DFT results

Crystal  Space group  System  Theory  Remark  Result
ZnZr2  No. 139  using the AuZr2 cell parameters  PBEsol  -  density of states within about 0.2 eV of the Fermi level 1.101 states/eV per atom; mean Fermi velocity 3.142 10⁵ m/s
Y2AuAgSb4  P-4m2  -  PET-OMat-S (machine-learned potential)  without LO-TO splitting  highest zone-center phonon frequency 152 cm-1
Ag4CuNiSn2  No. 6  under biaxial strain of -2.4% in the (010) plane  PBEsol  -  longest distance from Sn to its first shell of neighbours 2.926 Å; strain normal to the (010) plane 2.680 %
rock-salt SiC  Fm-3m  +3.6% uniaxial strain along [111]  GFN1-xTB (tight binding)  -  lowest optical phonon at the zone centre (negative if imaginary) 207.0 cm⁻¹
Fe2Co2Pd3Ni  No. 10  under biaxial strain of +0.8% in the (001) plane  WC  -  net magnetic moment 1.4 μB/atom
GeSb2S4  No. 166  under biaxial strain of -1% in the (0001) plane  r²SCAN+rVV10  -  lattice constant a 3.417 Å; lattice constant c 46.42 Å; density 4.717 g/cm³; mean distance to the nearest neighbour 2.512 Å; shortest distance from Ge to its first shell of neighbours 2.409 Å; longest distance from Ge to its first shell of neighbours 2.409 Å
ordered Hf0.4Zr0.6O2  No. 166  -  SevenNet-0+D3(BJ) (machine-learned potential)  -  formation energy -3.5 eV/atom
Ni12LiAl3  P4/mmm  -  LDA  -  density of states within about 0.4 eV of the Fermi level 1.046 states/eV per atom; spin polarisation near the Fermi level -22.29 %; largest spin moment on one atom 0.418 μB